Relaxed structures from a DFT study of the reaction WOF4* → WF4* + O* on Si-terminated tetragonal WSi2(112) precovered with 3.2 N(CH3)2 per nm²

They can include metastable forms and reference structures, such as a clean host or a free molecule. Learned potentials proposed many of the starting structures, and made any amorphous part.

A slab (C8H24N4Si60W24), relaxed in rev-vdW-DF2 with the first 48 atoms held:
120
Lattice="12.8777 0 0 -3.2607 9.6582 0 0 0 27.5" pbc="T T F"
Si 3.079 3.092 6
Si 9.518 3.092 6
Si -0.154 6.311 6
Si 6.285 6.311 6
Si 3.051 9.531 6
Si 9.49 9.531 6
Si 5.51 2.3 6.67
Si 11.949 2.3 6.67
Si 2.276 5.519 6.67
Si 8.715 5.519 6.67
Si -0.957 8.739 6.67
Si 5.482 8.739 6.67
W 1.479 1.485 7.322
W 7.918 1.485 7.322
W 4.685 4.705 7.322
W 11.124 4.705 7.322
W 1.451 7.924 7.322
W 7.89 7.924 7.322
Si 3.887 0.671 7.973
Si 10.326 0.671 7.973
Si 0.654 3.89 7.973
Si 7.093 3.89 7.973
Si 3.86 7.109 7.973
Si 10.299 7.109 7.973
Si 3.085 3.098 8.643
Si 9.524 3.098 8.643
Si -0.148 6.317 8.643
Si 6.29 6.317 8.643
Si 3.057 9.537 8.643
Si 9.496 9.537 8.643
W 5.493 2.283 9.294
W 11.932 2.283 9.294
W 2.26 5.503 9.294
W 8.699 5.503 9.294
W -0.973 8.722 9.294
W 5.465 8.722 9.294
Si 1.462 1.468 9.946
Si 7.901 1.468 9.946
Si 4.668 4.688 9.946
Si 11.107 4.688 9.946
Si 1.435 7.907 9.946
Si 7.874 7.907 9.946
Si 3.893 0.676 10.616
Si 10.332 0.676 10.616
Si 0.66 3.896 10.616
Si 7.099 3.896 10.616
Si 3.866 7.115 10.616
Si 10.304 7.115 10.616
W 3.084 3.095 11.257
W 9.521 3.092 11.259
W -0.156 6.316 11.265
W 6.288 6.314 11.258
W 3.056 9.531 11.251
W 9.491 9.533 11.269
Si 5.507 2.302 11.876
Si 11.941 2.307 11.89
Si 2.276 5.519 11.879
Si 8.716 5.527 11.875
Si -0.961 8.741 11.887
Si 5.486 8.736 11.876
Si 1.471 1.451 12.782
Si 7.889 1.462 12.762
Si 4.666 4.673 12.798
Si 11.112 4.667 12.787
Si 1.438 7.887 12.779
Si 7.872 7.899 12.77
W 3.92 0.686 13.154
W 10.348 0.698 13.163
W 0.683 3.91 13.158
W 7.116 3.911 13.156
W 3.885 7.13 13.165
W 10.326 7.14 13.174
Si 3.031 9.488 13.843
Si 3.071 3.02 13.859
Si 9.504 3.025 13.876
Si -0.148 6.258 13.868
Si 6.277 6.27 13.867
Si 9.492 9.489 13.873
Si 8.878 5.447 14.348
Si 5.538 8.76 14.354
Si -0.677 2.206 14.521
Si 5.686 2.236 14.509
Si 2.477 5.429 14.516
Si -0.698 8.651 14.525
N 5.797 2.184 16.247
N 11.946 2.266 16.251
H -0.573 4.34 16.321
N 2.549 5.396 16.252
N -0.87 8.686 16.259
H 2.838 1.084 16.358
H 6.426 4.191 16.364
H 3.299 7.358 16.357
H 5.157 0.183 16.476
H 11.446 0.23 16.5
H 1.772 3.446 16.471
H -1.421 6.662 16.476
C 2.314 0.313 16.941
C -1.117 3.565 16.881
H 10.687 3.851 16.911
C 5.672 0.974 17.042
C 11.258 1.206 16.969
H 10.157 1.363 16.983
C 6.363 3.294 16.996
C 3.064 6.515 17.021
C -1.5 7.617 17.015
H 1.263 0.642 17.072
C 2.262 4.229 17.067
H -2.579 7.814 17.188
H 6.667 0.593 17.348
H 7.383 3.061 17.364
H 3.193 3.808 17.499
H 3.988 6.237 17.567
H 2.318 6.853 17.767
H 2.781 0.248 17.94
H -0.741 3.548 17.92
H 5.732 3.527 17.876
H 1.59 4.492 17.905
H 5.09 1.171 17.961
H 11.612 1.167 18.015
H -1.01 7.507 18
